Computed values

formula & space group & system & functional & remark & result \\
\hline
periclase (magnesium oxide) & - & Au on the Mg site, charge -1, atom: Mg with 6 O at 1.93 to 2.12 Å, 4.3 Å from the defect & r2SCAN meta-GGA & - & ground-state Bader charge of Mg 1.66 e; shift in the QTAIM atomic charge of Mg from its value in the defect-free crystal -0.01 e \\
4H-SiC & P63mc & Mg on Si's site next to a vacancy of C, 4H polytype, charge 0, on the C site with 4 Si at 1.88 to 1.90 Å and the Si site with 4 C at 1.88 to 1.89 Å, atom: Mg with 3 C at 2.08 to 2.10 Å, part of the defect & r2SCAN meta-GGA & the vacancy's electrons may be shared out unevenly & ground-state Bader charge of Mg 1.56 e \\